Simulation summary

## TiZrS3Se [No. 8]
HSE06+D3(BJ) results
E_form: -1.6 eV per atom

## Sb2Se3 [P-3m1]
r2SCAN-L results
remark: doubtful: it includes the strain energy of another functional's geometry
E_form: -0.2 eV per atom
measured: Sb2Se3 (Pnma): formation enthalpy = -127.7 kJ/mol (298 K)

## Hg5Se2Te3 [No. 160]
MACE-MPA-0+D3(BJ) (machine-learned potential) results
E_form: -0.1 eV per atom

## Zn3Ga3Si2TaO14 [P321]
WC results
remark: doubtful: it includes the strain energy of another functional's geometry
E_form: -2.0 eV per atom